Computed values

rhombohedral MgSe [R3m], +0.8% strain applied along the [1-100] axis
functional: mBJ
computed smallest direct gap: 4.029 eV
measured: unstrained MgSe (zinc blende, F-43m): band gap 4.05 eV (300 K)

rhombohedral AlCuRu₄Mo₂ [R-3m]
functional: vdW-DF-cx
volume: 13.7 Å³ per atom

rhombohedral SbGa₃P₃As [R3m]
functional: OFR2
volume: 22.7 Å³ per atom

rhombohedral AlIn₂ScN₄ [R3m], under biaxial strain of +1% in the (0001) plane
functional: PBEsol
volume: 11.3 Å³ per atom

In2Te [Cmcm], +1% biaxial strain in the (100) plane
functional: r2SCAN
lowest optical phonon at the zone centre (negative if imaginary): 19.82 cm⁻¹

Ir5Pt3 [P4/mmm]
functional: HSE06
formation energy: 0.08 eV per atom

tetragonal K₂SeCl₄ [I4/mmm]
functional: LAK
electron effective mass: 0.74 electron masses

rhombohedral Sr₄Ca [R-3m]
functional: PET-OMAD-S (machine-learned potential)
lowest optical phonon at the zone centre (negative if imaginary): 72.15 cm⁻¹

triclinic Ga₂MgSe₂STe [P1]
functional: PET-OMat-S (machine-learned potential)
shear modulus (Hill average): 17.85 GPa
Young's modulus (Hill average): 44.94 GPa
highest zone-centre vibration of the computed cell: 314.4 cm⁻¹
energy of mixing from MgGa2Se3Te and MgGa2S3Te in the P1 structure: 2.730 meV/atom
Poisson's ratio (Hill average): 0.259
longitudinal speed of sound in a polycrystal: 3.621 km/s

cubic BaKAs [F-43m]
functional: PBEsol
lowest optical phonon at the zone centre (negative if imaginary): 105.0 cm⁻¹
birefringence (extraordinary less ordinary index): 0.000

rhombohedral BiAuTe₂ [R-3m], in the unit cell of InBiTe₂
functional: rev-vdW-DF2
remark: without LO-TO splitting
highest zone-center phonon: 82 cm⁻¹

hexagonal NbCaB₄ [P6/mmm]
functional: optB88-vdW
computed band gap: 0.00 eV

monoclinic Cd₃MgSeTe₃ [Pm]
functional: PBEsol
hole mass (harmonic mean over directions): 0.197 m_e
shear modulus (Hill average): 13.74 GPa
Young's modulus (Hill average): 37.16 GPa
Poisson's ratio (Hill average): 0.352
longitudinal speed of sound in a polycrystal: 3.371 km/s

cubic TiCu₃ [Fm-3m]
functional: WC
lowest optical phonon at the zone centre (negative if imaginary): 179.4 cm⁻¹

Sr4Ga6O12Te [I-43m]
functional: r2SCAN
remark: doubtful
hole mass (harmonic mean over directions): 6.017 m_e

cubic PtCo₃ [Pm-3m]
functional: MACE-MPA-0 (machine-learned potential)
remark: without LO-TO splitting
highest zone-center phonon: 191 cm⁻¹

orthorhombic Bi₃AlGa₂ [Pmm2]
functional: LDA
density of states within about 0.4 eV of the Fermi level: 0.104 states/eV per atom

rhombohedral MnMgC₂O₆ [R-3], under biaxial strain of -1.5% in the (10-10) plane
functional: PBEsol
volume: 9.5 Å³ per atom

orthorhombic Sn₂OFBr [Cmme]
functional: PBEsol
volume: 19.7 Å³ per atom

rhombohedral InLiO₂ [R3m]
functional: TM
electron effective mass: 0.32 electron masses

Al2GaB6 [R-3m]
functional: HSE06
volume: 8.8 Å³ per atom

rhombohedral BaB₂SnO₆ [R-3], biaxially strained by -1.5% in the (0001) plane, cell otherwise fixed
functional: PBEsol
computed smallest direct gap: 4.401 eV

trigonal Hf₃S₅Te [P3m1]
functional: r²SCAN+rVV10
density of states within about 0.2 eV of the Fermi level: 0.193 states/eV per atom

SnSe2 [Fd-3m]
functional: r2SCAN
formation energy: -0.42 eV per atom
measured: SnSe2 (P-3m1): formation enthalpy -124.7 kJ/mol, or -0.4308 eV/atom (298 K)